Calculated properties

compound  symmetry  system  functional  remark  result
Ge-doped α-Ga2O3 (R-3c) with 6.25% of the Ga sites substituted (2.6×10²¹ cm⁻³)  -  without spin-orbit coupling, periodic arrangement of neutral dopant atoms, undoped bulk r2SCAN cell dimensions  HSE06 on r2SCAN geometries  not checked against measurements  ratio of free-electron concentration to dopant concentration 1; calculated undoped host band gap 4.616 eV
wurtzite BeO  -  Ge diffusing interstitially, path: the lowest for long-range travel within one plane, charge 0  hybrid DFT (HSE06)  a rival form or path lies close; not checked against measurements  lowest principal component of the activation elastic dipole tensor, transition state minus the orientation average of the ground state (positive if the crystal expands) -11.9 eV; second-largest eigenvalue of the migration dipole tensor P_sad − ⟨P_gs⟩, ground state averaged over its orientations, positive sign for dilation 11.6 eV; largest eigenvalue of ΔP_ij = P_ij(saddle) − ⟨P_ij(ground state)⟩ averaged over orientations (positive for lattice expansion) 15.7 eV
monoclinic ZrO2  P21/c  Pt on Zr's site, charge +1, spin 1/2, about C1 symmetry, nucleus: Pt with 6 O at 1.93 to 2.10 Å, part of the defect, 1.93 Å from the atom with the most spin  PBEsol on HSE06 geometries  transition-metal guests' couplings missed their lab check; much of the isotropic part may be the PAW potential's error; the orbital term is left out, and may be large  isotropic ¹⁹⁵Pt hyperfine coupling constant A_iso -523 MHz
SH/H-terminated Ge(100)-(2×1) (one of each per dimer, all SH on the same side of the dimer row)  -  band of the Ge-S stretch of S bonded to Ge and Mo (one mode per cell) at the reacting site after the step S-H* + MoO2Cl2 → S-MoO2Cl* + HCl, A_cell = 1.3 nm²  DFT (PBEsol)  the product may have lower forms  average length of the stretching bonds 2.302 Å
gaseous SeMePh⁻  -  doublet, in loosely held pieces, anion of: methyl(phenyl)selenium  ωB97X-D3(BJ)  the ion is at best metastable  closest Se-C distance 1.888 Å
C  Fd-3m  Be on C's site next to Sn on C's site, charge -1, spin 1/2, about C3v symmetry, nucleus: C with 3 C at 1.52 Å, 1 Be at 1.62 Å and 1 Sn at 2.46 Å, 1.62 Å from the atom with the most spin, mean of 3 alike  r2SCAN on HSE06 geometries  -  N↑ − N↓ in the atom's Voronoi cell 0.057 electrons
rutile SnO2  -  Mo at the Sn position (Mo_Sn), ground-state configuration in each charge state  hybrid DFT (HSE06)  not checked against measurements  lowest principal value of the force dipole tensor at defect charge q = +2, Fermi level at the top of the valence band (positive when it dilates the crystal) -11.2 eV; intermediate principal value of the elastic dipole tensor (positive = expansive) for charge state +2, Fermi level at the VBM -7.1 eV; maximum eigenvalue of the elastic dipole tensor P_ij for q = +2 and E_F = E_VBM (positive = expansive) 0.6 eV
Ni3Si  Pm-3m  P trapped at a vacancy of Si, P next to 12 Ni, including the vacancy's formation, P taken from P2 gas, removed Si referred to the pure element  PBEsol on rescaled r2SCAN geometries  not checked against measurements  dissolution energy neglecting zero-point vibrations -0.53 eV; solution energy E_sol with r²SCAN ZPE -0.52 eV
bimolecular gas-phase exchange GaF3 + SiH2I2 → GaF2I + SiH2FI  -  -  ωB97X-D3(BJ)  -  ΔS of reaction at 1 bar and 298 K 14.9 J/(mol K); change in zero-point energy on reaction 1.6 kJ/mol
GaN  -  As–Mn defect pair (As_N–Mn_Ga), charge +1, spin 3/2, about Cs symmetry, nucleus: Mn with 3 N at 1.89 to 1.90 Å and 1 As at 2.28 Å, part of the defect and with the most spin  PBEsol on HSE06 geometries  transition-metal guests' couplings missed their lab check; the orbital term is left out, and may be large  isotropic ⁵⁵Mn HFC a_iso -71.2 MHz; ⁵⁵Mn anisotropic hyperfine coupling b (A∥ = a + 2b) -7.56 MHz
an extra Ga atom in amorphous Ga2O3  -  mean over cells' lowest sites  DFT (r2SCAN)  not checked against measurements; a learned potential made the glass; charge or spin leaves the guest in some cells; a charge between them is left out, as it didn't stay on the guest  (3+/1+) charge transition level above the VBM 2.04 eV
bare Pd(111)  -  O atom (in CO; bonded to C) of the adsorbed product of the step CoCp(CO)2 → Co(C5H5)(CO)* + CO*, coverage 0.95 per nm²  RPBE ΔSCF on r2SCAN+rVV10 geometries  not checked against measurements; may be in another magnetic state; the product may have lower forms  ΔE_B(O 1s) + Φ(adsorbate-free surface), relative to gaseous (C5H5)Co(CO)2, O bonded to C -3.02 eV
amorphous Ga2O3 (a-Ga2O3)  -  O atom (bonded to 3 Ga; 2.29 Å from the defect) at interstitial H (charge -1; as H on metal; nearest metals Ga at 1.6 Å, Ga at 2.8 Å, Ga at 2.9 Å, Ga at 3.0 Å and Ga at 3.2 Å)  LAK on r2SCAN geometries  such values missed their lab check; a learned potential made the glass; usually not the lowest form at this charge  ¹⁷O C_Q 5.34 MHz
B–O bond cleavage in B(OH)2-OSi(OH)3 (a borosilicate glass cluster model) by OH⁻ in aqueous solution  -  plus 2 explicit H2O, etchant conc. 1 M, proceeding associatively  ωB97M-V/SMD//B3LYP-D4  this method missed its lab check  free energy of activation ΔG_act (25 °C, max. rise from reactants or any prior minimum) 48.8 kJ/mol; lg(k/s⁻¹) per bond from Eyring theory at 25 °C and c(etchant) = 1 mol/L 4.2
intermediate in the aqueous cleavage of the B-O bond of B(OH)2-OSi(OH)3 (a cluster model of borosilicate glass) by H3PO4  -  no further explicit waters, etchant at 1 mol/L, associative path; at this point: adduct  ωB97M-V/SMD//B3LYP-D4  -  WBI of the B–O bond to the leaving group 0.48; IAO charge on the central B atom 0.92 e; q_IAO(leaving O) -0.74 e
Si–H bond cleavage in the silicon cluster model Si(SiH3)2F-H by NH2O⁻ in aqueous solution  -  plus 3 explicit H2O, etchant conc. 1 M, proceeding associatively  r2SCAN-D4/SMD//B3LYP-D4  this method missed its lab check; the change with temperature is unreliable  lg(k/s⁻¹) per bond from Eyring theory at 80 °C and c(etchant) = 1 mol/L 3.3
amorphous oxide of In and Ga in the atomic ratio 1:1  -  O atom (bonded to 1 In and 2 Ga; 3.81 Å from the defect) at an O vacancy (charge +2; the missing O was bonded to 1 In and 2 Ga; nearest metals In at 2.2 Å, Ga at 2.4 Å, Ga at 2.8 Å, In at 2.9 Å and In at 3.4 Å)  DFT (r2SCAN)  such values missed their lab check; a learned potential made the glass; includes a lasting rearrangement of the glass  ¹⁷O C_Q -4.93 MHz; quadrupole asymmetry parameter η 0.64
single WS2 layer (BcB) between a lower MoS2 layer (AbA) and an upper MoS2 layer (CbC)  -  sites labeled bottom to top, uppercase for anions and lowercase for cations, strained to the same lattice parameter  optB86b-vdW  not checked against measurements; this method probably binds layers somewhat too strongly  interlayer binding energy per interface 25.11 meV/Å²
anatase cell of 16 TiO2 units with 4 of its Ti sites occupied by Sb and 1 left vacant  -  lowest-energy configuration found, relaxed to zero stress, space group P1, parent anatase axes with a ≤ b, single domain at 0 K and constant strain  r2SCAN+rVV10 with PBEsol's Born charges and ε∞  this method missed its lab check  average total (electronic + ionic) dielectric constant 27.9; static dielectric constant along a 29.0; static relative permittivity along the b axis 36.8; static permittivity ε_c 18.0
(2×1)-reconstructed Si0.5Ge0.5(100) with each dimer atom capped by a single H  -  Ti atom (in Cl3Ti; bonded to 3 Cl, and to Si of the surface) of the adsorbed product of the step Si-H* + TiCl4 → Si-TiCl3* + HCl, adsorbate coverage of 0.82 per nm²  HSE06 ΔSCF on r2SCAN+rVV10 geometries  its lab check passed, but had no case like this; one random arrangement of the alloy; its calibration, in a metal, may not carry over; the product may have lower forms; less sure, as electrons probably drifted into a level that the hole pulls down; less sure for a transition metal in a compound  Ti 2p3/2 core-level binding energy (CLBE, from the surface's pre-adsorption vacuum level, aligned to one measured peak) 460.77 eV
orthorhombic Si2CN4  No. 41  Co interstitial defect (Co_i)  DD-RSH-CAM  a lower state may be missing; this method missed its lab check on levels  PL FWHM (300 K, electron capture, initial charge +2) 0.71 eV
bixbyite In2O3  -  N–Sn defect pair (N_O–Sn_In), charge +1, spin 1/2, on the In site with 6 O at a mean 2.18 Å, about C1 symmetry, nucleus: O with 4 In at 2.10 to 2.24 Å, 2.92 Å from the atom with the most spin  r2SCAN on HSE06 geometries  -  ¹⁷O quadrupolar coupling constant C_Q -2.24 MHz; N↑ − N↓ in the atom's Voronoi cell 0.037 electrons
H-terminated Si(110) (one H per top-layer Si atom)  -  N atom (in N2, which has no bond to the surface; bonded to N; one of 2 alike) of reacted N2O (split into N2 (with no bond to the surface) and O (on Si)), adsorbate coverage of 0.80 per nm²  r2SCAN on r2SCAN+rVV10 geometries  other products may be lower  net Bader charge of the nitrogen atom in the ground state -0.07 e
SiH2(GeH3)-GeH3 + HO2⁻ reaction in aqueous solution (Si–Ge bond oxidation, SiGe cluster model)  -  multistep oxidation pathway, [etchant] = 1 M, without additional explicit water  DLPNO-CCSD(T)/CBS//B3LYP-D4 plus ωB97M-V/SMD solvation  this method missed its lab check; another path, with a much lower barrier, may be taken instead; with so few waters the barrier may be far off; ωB97M-V's barriers for Ge and SiGe are far above those from measured etch rates  free energy of activation ΔG_act (25 °C, max. rise from reactants or any prior minimum) 31.4 kJ/mol; lg(k/s⁻¹) per bond from Eyring theory at 25 °C and c(etchant) = 1 mol/L 7.3